Computed values

Formula  Symmetry  Case  Method  Remark  Result
the third transition state in the aqueous cleavage of the Si-O bond of Si(OSiH3)F2-OSiH3 (a cluster model of SiO2) by HF  -  6 further explicit waters, etchant at 1 mol/L, associative path; at this point: H transfer  B3LYP-D4/C-PCM  -  Si(central)–O(leaving) bond length 1.810 Å; unsigned wavenumber of the imaginary mode 309 cm^-1
C atom at the [1-100]-axis symmetric tilt grain boundary on the (11-21) plane of hcp Ru  -  solute coverage of one atom per 0.84 nm²  GGA-PBEsol  only its sign in r2SCAN was checked against measurements  Rice-Wang change in work of separation per solute atom, solute left in its as-cleaved position (negative if embrittling) -1.30 eV
CH3OH adsorbed on W(110)  -  -  detailed balance with unit sticking on rev-vdW-DF2  this method missed its lab check on binding energies  base-10 logarithm of the desorption rate constant in s⁻¹ at 200 °C 7.2; base-10 logarithm of the desorption rate constant in s⁻¹ at 300 °C 8.7; base-10 logarithm of the desorption rate constant in s⁻¹ at 400 °C 9.7
wurtzite AlN  P63mc, hexagonal  Zr incorporated on the Al sublattice, [defect] = 1×10²⁰ cm⁻³, q = +1, ignoring scattering from mobile carriers  HSE06 (partly with r²SCAN force constants) + T-matrix and Boltzmann transport  the same calculation in r2SCAN missed its lab check on dopants that give free carriers; the defect's scattering is probably a little low  average phonon-defect scattering rate at 2 THz 1.8 ns⁻¹; average phonon-defect scattering rate at 3 THz 23 ns⁻¹; average phonon-defect scattering rate at 4 THz 250 ns⁻¹; average phonon-defect scattering rate at 6 THz 140 ns⁻¹; average phonon-defect scattering rate at 8 THz 83 ns⁻¹; average phonon-defect scattering rate at 12 THz 62 ns⁻¹
gaseous AsH2(SMe)  -  name: (methanethiolato)arsine  ωB97M-V//ωB97X-D3(BJ)  -  proportion of As 4p character in the extra electron's orbital in the optimised anion structure 57 %; proportion of S 3p character in the extra electron's orbital in the optimised anion structure 36 %; fraction of the relaxed anion's excess-electron orbital outside the occupied free-atom shells 4 %; root-mean-square (RMS) radius of the orbital occupied by the extra electron in the geometry-optimized anion 2.4 Å
sinoite (N2OSi2)  -  complex of O on the N site and a H interstitial, charge -1, spin 1/2, about C1 symmetry, nucleus: Si with 1 H at 1.47 Å, 1 O at 1.66 Å, 2 N at 1.80 to 1.81 Å and 1 Si at 2.48 Å, 2.48 Å from the atom with the most spin  HSE  this charge is never the stable one  atomic spin population (Voronoi partitioning) 0.163 electrons; s-orbital spin population in the atom's PAW sphere 0.001 electrons; local p-channel spin population (PAW-sphere projection) 0.036 electrons; d-projected spin magnetization within the atom's PAW sphere 0.029 electrons
low-density amorphous structure of InGaZnO4 at 5.24 grams per cubic centimetre  -  Zn atom (neighbours O at 1.94, 1.96 and 1.97 Å; nearest metal Ga at 2.81 Å; 2.0 Å from the defect) at an O vacancy (charge +1; the missing O was bonded to 1 In, 1 Ga and 1 Zn; nearest metals Ga at 1.5 Å, Zn at 2.0 Å, In at 2.4 Å, Zn at 3.0 Å and In at 3.6 Å)  LAK on r²SCAN geometries  a learned potential made the glass; this form is never the stable one in HSE06  s-orbital spin population in the atom's PAW sphere 0.026 electrons; l = 1 projected spin population in the atom's PAW augmentation sphere 0.034 electrons; d spin density integrated over the atom's PAW sphere 0.023 electrons
the gas-phase reaction CH3C(O)OH + Si(OH)3(Si(OH)3) → SiH(OH)3 + Si(OH)3(OC(O)(CH3))  -  second reactant: a molecular model of an oxygen vacancy, which is an Si-Si bond; surface modeled: silica  transition-state theory with Eckart tunneling on PW6B95-D3(BJ)//ωB97X-D3(BJ)  not checked against measurements  common logarithm of the high-pressure limiting rate coefficient in cm³ molecule⁻¹ s⁻¹ at 100 °C -31.8; common logarithm of the high-pressure limiting rate coefficient in cm³ molecule⁻¹ s⁻¹ at 200 °C -28.6; common logarithm of the high-pressure limiting rate coefficient in cm³ molecule⁻¹ s⁻¹ at 300 °C -26.4; common logarithm of the high-pressure limiting rate coefficient in cm³ molecule⁻¹ s⁻¹ at 400 °C -24.9
CH2CC* → CHCC* + H* on Mo(110)  -  -  harmonic transition-state theory on rev-vdW-DF2  this method missed its lab check on barriers  log10(kf/s⁻¹) at 200 °C 8.1; log10(kf/s⁻¹) at 300 °C 8.9; log10(kf/s⁻¹) at 400 °C 9.5; log10 of the reverse rate constant in s⁻¹ at 300 °C, per site at unit coverages 4.6
hydroxylated α-cristobalite SiO2(101) with 4.9 single silanols per nm²  -  reaction O-WF5* + NH3 → O-WF4(NH2)* + HF (co-reactant's ligand exchange; following O-H* + WF6 → O-WF5* + HF; the grafted W is bonded to one O of the surface), 1.63 nm² supercell  RPBE//r²SCAN+rVV10  r2SCAN+rVV10 missed its lab check on barriers; a higher saddle may lie on the way; a lower path may exist  forward reaction barrier from the adsorbed state 0.89 eV; relative energy of the transition state (zero = separated reactants) 0.85 eV; backward barrier from an intermediate 0.29 eV
aqueous equilibrium [Zr(OH)4(H2O)2] + H2NSO3⁻ + H⁺ ⇌ [Zr(H2NSO3)(OH)3(H2O)3]  -  ligand, in any protonation state: sulfamate  r²SCAN-D4/SMD//B3LYP-D4 with no outer waters and a literature proton hydration energy  not checked against measurements, and ωB97M-V/SMD's mean absolute error on binding constants is 8.1 log units  log_10 K (25 °C) 3.0
a free-standing (001) film of 6 cation layers cut from polar orthorhombic (Pca21) HfO2  -  polar axis c, 1×2 cell, with 2 × (OH⁻ added on the positive face and H⁺ added on the negative face), doped with 1 Nb for Hf and 1 N for O per 52 Å² cell, dopants in the outermost cation layer at the polarization's positive face  r²SCAN+rVV10  not checked against measurements; includes a lasting rearrangement of the host; sensitive to the arrangement of H; the k-mesh can miss a band edge  ionization potential E_vac − E_VBM at the positively polarized surface 6.41 eV; ionisation energy at the polarisation's negative face 5.90 eV; electron affinity of the positive polar surface 2.69 eV; depth of the conduction band minimum below the vacuum level of the negative polar face 2.17 eV; theoretical electronic band gap (counting any surface states) 3.72 eV